{"formula": "WNiO4", "sg": "C2/m", "case": "300 K", "xc": "r2SCAN+U", "lattice thermal conductivity (a) [W/(m K)]": 6.2, "lattice thermal conductivity (b) [W/(m K)]": 5.2, "lattice thermal conductivity (c) [W/(m K)]": 5.7}
{"formula": "ordered In0.5Ga0.5F3", "sg": "R-3", "case": "600 K", "xc": "r2SCAN", "lattice thermal conductivity [W/(m K)]": 3.2, "isotopically pure lattice thermal conductivity [W/(m K)]": 3.2, "lattice thermal conductivity in 100 nm grains [W/(m K)]": 2.7, "lattice thermal diffusivity [mm²/s]": 1.1, "isochoric heat capacity [MJ/(m³ K)]": 3.03, "heat capacity weighted anharmonic linewidth percent of frequency": 6.4}
{"formula": "ordered Mg0.5Hg0.5Se", "sg": "P-4m2", "case": "300 K", "xc": "r2SCAN+rVV10", "lattice thermal conductivity (a) [W/(m K)]": 1.4, "lattice thermal conductivity (b) [W/(m K)]": 1.4, "lattice thermal conductivity (c) [W/(m K)]": 0.85}
{"formula": "ordered Hg0.5Cd0.5Te", "sg": "P-4m2", "case": "300 K", "xc": "r2SCAN+rVV10", "lattice thermal conductivity [W/(m K)]": 0.87, "isotopically pure lattice thermal conductivity [W/(m K)]": 0.87, "lattice thermal conductivity in 100 nm grains [W/(m K)]": 0.70, "lattice thermal diffusivity [mm²/s]": 0.74, "isochoric heat capacity [MJ/(m³ K)]": 1.17, "heat capacity weighted anharmonic linewidth percent of frequency": 5.6}
{"formula": "CdS", "sg": "Pmmn", "case": "300 K", "xc": "r2SCAN+rVV10", "lattice thermal conductivity [W/(m K)]": 2.2, "isotopically pure lattice thermal conductivity [W/(m K)]": 2.2, "lattice thermal conductivity in 100 nm grains [W/(m K)]": 1.6, "lattice thermal diffusivity [mm²/s]": 1.5, "isochoric heat capacity [MJ/(m³ K)]": 1.42, "heat capacity weighted anharmonic linewidth percent of frequency": 2.7, "lab value": "CdS (P63mc): thermal conductivity = 0.2 W/(cm K) (300 K)"}
{"formula": "GdNaSe2", "sg": "R-3m", "case": "600 K", "xc": "r2SCAN+rVV10", "lattice thermal conductivity (a) [W/(m K)]": 2.3, "lattice thermal conductivity (b) [W/(m K)]": 2.3, "lattice thermal conductivity (c) [W/(m K)]": 0.78}
{"formula": "ZnGeF6", "sg": "R-3", "case": "600 K", "xc": "r2SCAN", "lattice thermal conductivity [W/(m K)]": 2.9, "isotopically pure lattice thermal conductivity [W/(m K)]": 2.9, "lattice thermal conductivity in 100 nm grains [W/(m K)]": 2.5, "lattice thermal diffusivity [mm²/s]": 0.87, "isochoric heat capacity [MJ/(m³ K)]": 3.31, "heat capacity weighted anharmonic linewidth percent of frequency": 6.5}
{"formula": "PdYAs", "sg": "Pnma", "case": "600 K", "xc": "r2SCAN", "remark": "metallic, and in good metals electrons carry most of the heat; the lattice part leaves out scattering by electrons, so may be too high", "lattice thermal conductivity (a) [W/(m K)]": 0.90, "lattice thermal conductivity (b) [W/(m K)]": 1.3, "lattice thermal conductivity (c) [W/(m K)]": 0.96}
{"formula": "Hf2Ba3O7", "sg": "I4/mmm", "case": "600 K", "xc": "r2SCAN", "lattice thermal conductivity [W/(m K)]": 2.3, "isotopically pure lattice thermal conductivity [W/(m K)]": 2.3, "lattice thermal conductivity in 100 nm grains [W/(m K)]": 1.9, "lattice thermal diffusivity [mm²/s]": 0.90, "isochoric heat capacity [MJ/(m³ K)]": 2.50, "heat capacity weighted anharmonic linewidth percent of frequency": 6.8}
{"formula": "Al3MnZn2S8", "sg": "R-3m", "case": "600 K", "xc": "r2SCAN", "remark": "metallic, and in good metals electrons carry most of the heat; the lattice part leaves out scattering by electrons, so may be too high", "lattice thermal conductivity (a) [W/(m K)]": 4.2, "lattice thermal conductivity (b) [W/(m K)]": 4.2, "lattice thermal conductivity (c) [W/(m K)]": 4.2}
{"formula": "BeP2", "sg": "P21/c", "case": "600 K", "xc": "r2SCAN", "lattice thermal conductivity [W/(m K)]": 33, "isotopically pure lattice thermal conductivity [W/(m K)]": 33, "lattice thermal conductivity in 100 nm grains [W/(m K)]": 13, "lattice thermal diffusivity [mm²/s]": 14, "isochoric heat capacity [MJ/(m³ K)]": 2.34, "heat capacity weighted anharmonic linewidth percent of frequency": 0.74}
{"formula": "Be2Ge2As3P", "sg": "C2", "case": "300 K", "xc": "r2SCAN", "lattice thermal conductivity (a) [W/(m K)]": 40, "lattice thermal conductivity (b) [W/(m K)]": 42, "lattice thermal conductivity (c) [W/(m K)]": 41}